Computed values

Ba₃WO₅Br₂ [Cmcm]
functional: r2SCAN meta-GGA
shortest W–O bond length: 1.74 Å
shortest Ba–O bond length: 2.63 Å
shortest Ba–Br bond length: 3.26 Å

FePd₆Cu₂ [Fmmm]
functional: r2SCAN meta-GGA
saturation magnetization: 0.45 T
spin polarization ratio at the Fermi level: -32 %

Sr₂CuCoN₂ [Pmmm]
functional: HSE06 hybrid DFT
calculated smallest direct gap: 0.89 eV

Rb₂FePu₃O₁₂ [C2/m]
functional: r2SCAN+U
iron site moment: 3.90 μB